amorphous SiO2 with 4.1 OH/nm², band of the umbrella of CH3 bonded to O (3 modes per cell) at the reacting site after the step O-H* + Si(nPr)(OMe)3 → O-Si(OMe)3* + C3H8, 1.5 nm² surface cell by rev-vdW-DF2 (remark: such values missed their lab check in r2SCAN+rVV10; one small patch, and a learned potential made the glass; the product may have lower forms) -> harmonic wavenumber (intensity-weighted mean) 1429 cm-1
TaN (space group P-62m, #189), Cd dissolved, rich limits from the elemental reference phases or the onset of spontaneous vacancy formation, neglecting secondary compound phases by optB86b-vdW on r2SCAN geometries (remark: the same calculation in r2SCAN missed its lab check; may not be converged with the cell's size; this route is in doubt) -> equilibrium activation energy of diffusion by Ta vacancies, from its most stable site (Ta-rich) 7.32 eV, equilibrium activation energy of diffusion by Ta vacancies, from its most stable site (N-rich) 4.64 eV
monolayer-H-terminated 4H-SiC(0001), one H per surface Si atom, after adsorbing 12.2 H per nm², 0.98 nm² supercell by r2SCAN+rVV10 (remark: a rebuilt layer, which a real surface needn't reach; from a provisional projection; on the hexagonally stacked one of this polytype's two terraces) -> mean ICOHP of the intact back bonds to Si after the modification (surface C bonded to 1 H of the added atoms) -7.25 eV
reaction HCOOH* → HCO* + OH* on Ru(0001) precovered with 1.3 dmpd per nm², 1.59 nm² cell, dmpd: 2,4-dimethylpentadienyl by r2SCAN+rVV10//rev-vdW-DF2 (remark: the same calculation in rev-vdW-DF2 missed its lab check on clean surfaces' barriers; an adsorbed state may be short-lived) -> reverse activation barrier from the separately adsorbed products 0.76 eV
m-HfO2, (Ca_Hf–Sn_Hf) defect complex, charge -1, spin 1/2, about C1 symmetry, nucleus: O with 3 Hf at 2.05 to 2.13 Å, 4.93 Å from the atom with the most spin by PBEsol on HSE06 geometries (remark: this charge is never the stable one) -> isotropic ¹⁷O hyperfine coupling a -2.03 MHz, axial ¹⁷O hyperfine coupling b (A∥ = a + 2b) -4.33 MHz, net spin on the atom (in its Voronoi cell) 0.026 electrons
amorphous In-Ga-Zn oxide (In:Ga:Zn = 1:3:2), O atom (bonded to 1 In, 2 Ga and 1 Zn at 1.83 to 2.52 Å), defect-free, quenched sample 8 by HSE06 on r2SCAN geometries (remark: such values missed their lab check; a learned potential made the glass) -> quadrupole coupling C_Q of ¹⁷O -2.36 MHz
amorphous In-Zn oxide (In:Zn = 2:1), O atom (bonded to 2 In and 1 Zn at 1.89 to 2.21 Å), defect-free, quenched sample 6 by DFT (r2SCAN) (remark: such values missed their lab check; a learned potential made the glass) -> quadrupole coupling C_Q of ¹⁷O 4.50 MHz, field-gradient asymmetry η 0.45
W single adatom on one-layer WSe2, 1.5% biaxial stretch by HSE06//r2SCAN+rVV10 (remark: the same calculation in r2SCAN+rVV10 missed its lab check on barriers; the adatom is metastable, as it's lower once it enters or rearranges the surface) -> hopping diffusion barrier in the easiest direction 0.180 eV
AlH2* dissociation to AlH* + H* on the (110) face of Al-terminated D0₂₃ (ZrAl3-type) ZrAl3 by rev-vdW-DF2 -> Al-H distance in the transition state (breaking bond) 3.15 Å, magnitude of the transition state's imaginary frequency (rigid slab) 306 cm-1, net Bader charge on the adsorbate in the transition state -0.86 e, zero-point correction to the forward barrier -0.06 eV
IrSi (space group Pnma, #62), Mg_Ir by DFT (r2SCAN) -> Bader charge of Mg 1.63 e, magnetic moment of Mg 0 μB, relaxation volume 5.5 Å³, shortest Mg-Si distance 2.55 Å, shortest Mg-Ir distance 2.71 Å
N(CH3)2 elimination from surface-bound Mo(N(CH3)2)4, giving adsorbed Mo(N(CH3)2)3 and adsorbed N(CH3)2, on Mo(110) with 11.4 Si atoms/nm² preadsorbed, supercell area of 1.75 nm² by rev-vdW-DF2 (remark: this method missed its lab check on clean surfaces' barriers; the surface itself rearranges; DFT didn't follow the whole path) -> energy of the transition state relative to the gas-phase reactant -1.20 eV
(0001)-oriented wurtzite AlN between shorted (111)-oriented aluminum electrodes, ferroelectric: 12 cation layers, single domain, electrodes: FCC Al strained to the ferroelectric, interfaces: abrupt by TASK on r2SCAN+rVV10 geometries (remark: not checked against measurements; an electrode reconstructed) -> out-of-plane electric field in the film (negative if it opposes the polarization) 0.6 MV/cm